DFT results

According to r2SCAN, triclinic Bi3SnTa3WO16 [P-1] has a modulus of elasticity in shear of 49 GPa and a modulus of elasticity in tension of 127 GPa.